Simulation summary

Crystal; Symmetry; Case; Method; Remark; Result
bare W(110); -; "reaction Hf(OtBu)4 → C16H35HfO4* + H* (by C-H scission; Hf(OtBu)4 = tetrakis(tert-butoxo)hafnium) at a full inhibitor layer of butanal (bound by butanal → C4H7O* + ½ H2; 4.0 per nm²), 1.48 nm² cell"; optB88-vdW//r²SCAN+rVV10; not checked against measurements; "transition-state energy relative to the separated reactants 1.74 eV; ETS − EIS, with the adsorbed state as initial state (IS) 2.78 eV; TS energy on the inhibited surface relative to that on the uninhibited surface, each at its best site 4.09 eV; reaction energy before product desorption, relative to the separated reactants 0.99 eV"
low-density amorphous InGaZnO4 (5.53 g/cm³); -; "O atom (bonded to 1 In, 1 Ga and 2 Zn; 3.82 Å from the defect) at interstitial H (charge -1; as H on metal; nearest metals In at 1.8 Å, In at 2.0 Å, In at 3.3 Å, Zn at 3.4 Å and Ga at 3.4 Å)"; r2SCAN meta-GGA; "such values missed their lab check; a learned potential made the glass; usually not the lowest form at this charge; the sign means little, as η is near 1"; "¹⁷O quadrupole coupling C_Q (eQV_zz/h) -2.75 MHz; asymmetry parameter of the nuclear quadrupole interaction 0.92"
Ru; P6_3/mmc; step running along [-12-10] that results from misorientation towards (0001) on the (10-11) surface, unreconstructed, terrace ending in a close pair of planes, one layer high, from the vicinal (10-12) surface with terraces 6.0 Å wide, second lowest-energy edge termination in PBEsol, whose least coordinated atom is Ru with 7 neighbours; DFT (PBEsol); "the same calculation in r2SCAN+rVV10 missed its lab check; depends on the convention for the terraces' area, here their perpendicular projection"; "step energy per repeat unit along the edge 474 meV; E_step per unit length 176.5 meV/Å"
a single Ir adatom on Ir(111) with W in a quarter of its top layer; -; -; r²SCAN+rVV10; "the program warned about an electronic state; the added element's arrangement is assumed"; "shortest distance to an W atom at the most stable adsorption site 2.35 Å; height above the topmost atom of the clean surface at the most stable adsorption site 1.82 Å; Bader charge q in the most favorable site -0.32 e; unsigned Hirshfeld spin moment of the adatom in its ground-state adsorption site 0.00 μ_B"
hexafluorobutadiene adsorbed on bare InP(110); -; coverage 0.68 per nm², intact; r²SCAN+rVV10; -; "surface deformation energy 1.01 eV; distortion energy of the adsorbate, E_dist,ads 4.15 eV; adsorbate-surface interaction energy relative to the deformed fragments -6.42 eV; nonlocal correlation contribution to the adsorption energy (dispersion) -0.40 eV"
Mo; Im-3m; cleavage along the (310) plane, cut between atomic planes 1.00 Å apart; PBEsol on rescaled r²SCAN geometries; "not checked against measurements; may be of another magnetic state"; "ideal work of separation to form two surfaces relaxed with (1×1) periodicity 6.96 J/m^2; unrelaxed cleavage energy (total for both faces) 7.60 J/m^2; σ_max of the rigid traction–separation curve (estimated at the r²SCAN peak position) 41.2 GPa"
amorphous HfO2 on monolayer MoS2; -; "Hf atom (bonded to 6 O at 2.05 to 2.23 Å; 2.4 Å from the defect's centre; 5.5 Å into the amorphous HfO2 from the interface) at an O vacancy (charge +2; 6.1 Å into the amorphous HfO2 from the interface) in a stack"; r²SCAN ΔSCF on HSE06+D3(BJ) geometries; "atoms' shifts narrowly missed their lab check; one small model of the interface; includes a wider rearrangement of the stack; the frozen core made Hf's shifts 21% too large in test molecules"; EB(Hf 4f, with defect) − EB(Hf 4f, same atom without defect) 0.75 eV
dication [Co(C7H6N2)(H2O)5]²⁺ in water; -; "octahedral, quartet, ligand bound by 1 ring N, protonated at ring N; ligand, in any protonation state: benzimidazole"; ωB97M-V/SMD//B3LYP-D4 with 12 explicit outer waters; -; sum of IAO charges on the outer-shell water molecules 0.58 e
amorphous Ga2O3; -; "O atom (bonded to 3 Ga; 2.92 Å from the defect) at interstitial H (charge +1; as a hydroxyl; nearest metals Ga at 2.3 Å, Ga at 2.3 Å, Ga at 2.8 Å, Ga at 2.8 Å and Ga at 3.2 Å)"; r2SCAN meta-GGA; "such values missed their lab check; a learned potential made the glass"; "¹⁷O quadrupole coupling C_Q (eQV_zz/h) 3.85 MHz; asymmetry parameter of the nuclear quadrupole interaction 0.19"
Ta in place of one Nb atom 2.2 Å below the Nb(110) surface; -; -; rev-vdW-DF2; this method missed its lab check on pure metals; "substitutional energy of Ta at the Nb site (μ_Ta and μ_Nb from the pure solids) -0.04 eV; energy of the impurity at this site relative to the same kind of site 4.6 Å deep (negative means more stable here) -0.02 eV"
a shorted capacitor of tetragonal (P4mm) PbTiO3 (001) between SrO-ended SrRuO3(001) electrodes; -; 21 cation planes thick, ending in TiO2, cubic perovskite SrRuO3 strained to fit the film, abrupt single-domain model, planes counted from the interface that the polarization points away from; r²SCAN+rVV10; not checked against measurements; "out-of-plane polar offset Δz(cation–anion) at cation plane 13 0.19 Å; out-of-plane polar offset Δz(cation–anion) at cation plane 14 0.23 Å; out-of-plane polar offset Δz(cation–anion) at cation plane 15 0.19 Å; out-of-plane polar offset Δz(cation–anion) at cation plane 16 0.23 Å; out-of-plane polar offset Δz(cation–anion) at cation plane 17 0.19 Å; out-of-plane polar offset Δz(cation–anion) at cation plane 18 0.23 Å"
amorphous Si3N4 with 4.3 NH2 and 4.3 NH per nm²; -; reaction NH2* + BuCCH → C6H9* + NH3 (BuCCH = 1-hexyne), 1.16 nm² cell; HSE06-D3(BJ)//r²SCAN+rVV10; "r2SCAN+rVV10 missed its lab check on barriers; its edge-sharing tetrahedra may be unusually reactive; one patch of a glass that a learned potential made; the slab has a lower form"; "ETS − EIS, with the adsorbed state as initial state (IS) 1.91 eV; transition-state energy relative to the separated reactants 1.04 eV"
WF6 + BCl3 → WClF5 + BCl2F (gas-phase ligand exchange); -; -; CCSD(T)//ωB97X-D3(BJ); "not checked against measurements; its basis overbinds saddles with such heavy atoms, so the barrier is probably too low"; enthalpy change at 298 K from the separated reactants to the singlet activated complex of step 2 of 2 60.6 kJ mol⁻¹
SiCl3 adsorbate on the Si termination of TiSi(210) (axis convention b < c < a); -; -; rev-vdW-DF2; -; "q_ads (Bader) -0.77 e; change in work function due to adsorption of one adsorbate per 0.97 nm² 0.52 eV; ω_max of the adsorbate (harmonic) 490 1/cm"
RhCl(CO)2 + Zn(C2H5)2 → Rh(C2H5)(CO)2 + Zn(C2H5)Cl (gas-phase ligand exchange); -; -; ωB97X-D3(BJ); -; "r(Rh–Cl) of the reacting bond in the first reactant 2.24 Å; Mayer bond order (MBO) of the reactive Rh–Cl bond in the first reactant 0.84; net charge on the Rh atom in reactant 1 by Hirshfeld partitioning 0.27 e; reacting Zn-C bond distance in reactant 2 1.96 Å; Mayer bond index for the Zn-C bond that reacts in the second reactant 0.97; Hirshfeld atomic charge q(Zn) in the second reactant 0.48 e"
amorphous In-Zn oxide (In:Zn = 1:5); -; "O atom (bonded to 4 Zn; 2.97 Å from the defect) at an O vacancy holding one H (charge -1; as H on metal; the missing O was bonded to 4 Zn; nearest metals Zn at 1.8 Å, Zn at 1.9 Å, Zn at 2.4 Å, Zn at 2.6 Å and Zn at 3.2 Å)"; r2SCAN meta-GGA; "such values missed their lab check; a learned potential made the glass; it may ionize in a larger cell; metals trap two of the electrons, and in HSE06 such forms are almost never as stable as charge +1; the sign means little, as η is near 1"; "¹⁷O quadrupole coupling C_Q (eQV_zz/h) 2.14 MHz; asymmetry parameter of the nuclear quadrupole interaction 0.96"
B-doped wurtzite Al0.67Sc0.33N with B on 8.33% of cation sites; -; (0001) film at 0% biaxial strain, one quasi-random Al28Sc16B4N48 cell; DFT-LDA; not checked against measurements; "static dielectric constant perpendicular to c at fixed strain 10.55; static k value along c at fixed strain 18.35"
single-silanol-terminated (101) surface of α-cristobalite SiO2 with a hydroxyl density of 4.9 nm⁻²; -; etch step (*O)3Si(NH2) + HF(g) → (*O)2SiF(NH2) + *OH (HF breaking the Si-O back bond), 1.63 nm² cell; HSE06-D3(BJ)//r²SCAN+rVV10; -; "computed Eg of the thin slab before reaction, surface states included 6.97 eV; position of the slab's highest filled level prior to reaction, with the vacuum level set to zero -8.25 eV; vacuum-referenced lowest unoccupied eigenvalue of the slab prior to the step -1.28 eV; computed band gap of the thin slab at the transition state, including surface states 6.71 eV; computed band gap of the thin slab with adsorbed products, including surface states 7.16 eV"
gaseous Ta(SiH3)F4; -; name: tetrafluoro(silyl)tantalum; ωB97M-V without VV10//ωB97X-D3(BJ); -; dipole moment 0.52 D
Co_W-V_S defect pair in a free-standing 2H-WS2 monolayer; -; -; dielectric-dependent range-separated hybrid r²SCAN; -; "charge state with the lowest formation energy at midgap EF 0.00 e; q_max (stable charge states) 1 e; lower limit of the stable charge-state range -1 e"
gas-phase dissociative ionization e⁻ + SnH3(NEt2) → SnH3⁺ + NEt2 + 2 e⁻; -; -; r²SCAN-D4//ωB97X-D3(BJ); not checked against measurements; 0 K thermochemical threshold energy 9.97 eV
polar orthorhombic (Pca21) ZrO2 with Sn on 12.5% of the cation sites; -; stress-free, one quasi-random Zr28Sn4O64 cell, uniform polarization reversal with oxygen crossing the cation planes, through Pbcm; r²SCAN+rVV10; -; "average anion displacement relative to the cations 0.739 Å; effective charge per anion over the polarization reversal path -2.04 e"
silicon (111), monolayer chlorine-terminated (one Cl per top Si atom), after 5.2 Cl per nm² are replaced by fluorine; -; 1.15 nm² cell; rev-vdW-DF2//r²SCAN+rVV10; r2SCAN+rVV10 missed its lab check on level shifts; ΔV_vac relative to the unmodified surface, referenced to the bulk-like potential in the slab interior 0.47 eV
amorphous In-Ga-Zn oxide (In:Ga:Zn = 1:1:2); -; "In atom (neighbours O at 2.09, 2.11, 2.17, 2.20 and 2.23 Å; nearest metal In at 3.06 Å; 4.45 Å from the defect) at an O vacancy (charge +1; the missing O was bonded to 2 In and 2 Zn; nearest metals Zn at 2.0 Å, In at 2.1 Å, In at 2.3 Å, Zn at 2.5 Å and In at 3.2 Å)"; LAK on r²SCAN geometries; "a learned potential made the glass; this form is never the stable one in HSE06"; "s-projected atomic spin population (PAW sphere) 0.004 electrons; p contribution to the atom's net spin in its projector augmented-wave (PAW) sphere 0.002 electrons; on-site d spin population (PAW sphere) 0.000 electrons"